chromium trifluoride (space group No. 12)
functional: r2SCAN+U+rVV10
energy of formation: -2.95 eV per atom
observed: CrF3 (R-3c): formation enthalpy = -265.2 kcal/mol (298 K)